Computed values

At the LDA level, tetragonal MgRhCu₂ (space group I4̄m2) (lattice fixed to that of MgAgCu₂) shows a density of states within about 0.2 eV of the Fermi energy of 0.581 states/eV per atom and an avg. Fermi velocity v_F of 4.343 10⁵ m/s. At the PBEsol level, hexagonal InGa (space group P6̄m2) shows a V/N of 22.2 Å^3/atom. According to HSE06, cubic TiNiZnIn (space group F4̄3m) (remark: without LO-TO splitting) has a top zone-centre optical mode of 229 cm^-1. At the HSE06+D3 level, trigonal Na₂TeI₆ (space group P3̄1m) shows a calculated energy gap of 2.67 eV.